Calculations on LiBrF6 (#166) with HSE06 yield a theoretical smallest direct gap of 4.840 eV and a hole mass (harmonic mean over directions) of 1.805 m_e. With PBEsol, we obtain for Rh4VHf3 (#139) (remark: without LO-TO splitting) a highest zone-center phonon frequency of 202 cm-1.